At the HSE06 level, the nitrogen–germanium complex (N(O)–Ge(Si)) in quartz (silicon(IV) oxide) (P3221) (charge 0, spin 1/2, about C1 symmetry, nucleus: O with 1 Si at 1.62 Å and 1 Ge at 1.73 Å, 2.85 Å from the atom with the most spin) shows an oxygen-17 hyperfine interaction tensor eigenvalue closest to zero of 1.06 MHz, a ¹⁷O principal hyperfine coupling constant (middle by magnitude) of 1.34 MHz, a ¹⁷O A-tensor eigenvalue of largest magnitude of -5.84 MHz and a core spin-polarisation contribution to A_iso(¹⁷O) of 1.53 MHz.
At the transition-state theory on HSE06-D3(BJ)//r2SCAN+rVV10 level, the reaction C5HF6O2* + H2O → Hhfac + OH* at a full inhibitor layer of hexafluoroacetylacetone (enol) (bound by Hhfac + NH2* → C5HO2F6* + NH3; 1.7 per nm²) on amorphous Si3N4 with 4.3×10¹⁴ cm⁻² NH2 and 4.3×10¹⁴ cm⁻² NH (lateral cell area 1.16 nm², under 10 Pa of gas) (remark: r2SCAN+rVV10 missed its lab check on layers' densities and losses; its edge-sharing tetrahedra may be unusually reactive; one patch of a glass that a learned potential made; the slab has a lower form) shows a log10(r_net / s⁻¹) per site at 150 °C, competing reactions neglected of -11.6, a log10(r_net / s⁻¹) per site at 250 °C, competing reactions neglected of -9.4, a log10(r_net / s⁻¹) per site at 350 °C, competing reactions neglected of -7.9 and a log10(r_net / s⁻¹) per site at 450 °C, competing reactions neglected of -6.8.
At the B2GP-PLYP-D3(BJ)//ωB97X-D3(BJ) level, the dissociative attachment of a free electron to ZrCl(OH)3 (gas phase, products Zr(OH)3⁻ and Cl) (remark: not checked against measurements) shows a thermochemical onset at 0 K of 4.88 eV.
At the r2SCAN-D4//rev-vdW-DF2 level, solid Ge2H6S (SMILES [GeH3][S][GeH3]) (molecular crystal, space group Pbcn, 8 formula units per primitive cell, hypothetical packing copied from the Si analogue) (remark: the same calculation in rev-vdW-DF2 missed its lab check on differences between like compounds) shows a static sublimation energy without vibrational contributions of 53.4 kJ/mol, an enthalpy change on sublimation at 298 K of 48.2 kJ/mol and a ΔE_disp (D4 part of the static sublimation energy) of 27.7 kJ/mol.
According to rev-vdW-DF2, Al(CH3)2(a) + RuOF4(a) → Al(CH3)2F(a) + RuOF3(a) on a Ru(0001) surface (remark: this method missed its lab check; no saddle, as the path falls straight to the products; a reactant or product has no intact minimum; further bonds break past the saddle; the top lies below the separated reactants or products) has a peak energy of the proposed reaction pathway with respect to the separately adsorbed reactants of -0.12 eV.
According to HSE06 ΔSCF on r2SCAN+rVV10 geometries, an O atom (bonded to C and Hf; accepting an H bond from O; one of 4 alike) of intact adsorbed Hf(OMe)4 on Si(100)(2×1) with 0.5 ML OH and 0.5 ML H paired on each dimer, with OH confined to one side of the row (0.85 nm⁻² coverage) (remark: not checked against measurements) has an O 1s core-level shift with respect to O bound to C and Hf in gaseous hafnium tetramethoxide of -0.94 eV.
According to transition-state theory on optB88-vdW//r2SCAN+rVV10, the reaction Ru(tmm)(CO)3 → Ru(tmm)(CO)2* + CO* (Ru(tmm)(CO)3 = tricarbonyl(trimethylenemethane)ruthenium) at a full inhibitor layer of ethanol (bound by EtOH → C2H5O* + ½ H2; 4.2 per nm²), less one molecule per cell, on bare Pt(111) slab (lateral cell area 1.67 nm², under 10 Pa of gas) (remark: not checked against measurements; from a constrained structure, not a true saddle; the top may be a constrained point on the way into the layer; with estimated vibrations) has a log10[k(250 °C)/s⁻¹] for the adsorbed precursor state reacting of 2.0.
At the LAK on r2SCAN geometries level, a Ga atom (bonded to 4 O; 2.25 Å from the defect) at interstitial H (charge -1; as a hydroxyl; nearest metals Ga at 2.2 Å, In at 2.5 Å, Zn at 2.6 Å, Ga at 2.7 Å and Ga at 2.8 Å) in non-crystalline InGaZnO4 formed by cooling at 3 kelvin per picosecond (remark: such values missed their lab check; a learned potential made the glass; it may ionize in a larger cell; metals trap two of the electrons, and in HSE06 such forms are almost never as stable as charge +1; includes a lasting rearrangement of the glass) shows a nuclear quadrupole coupling constant C_Q of ⁷¹Ga of 9.3 MHz.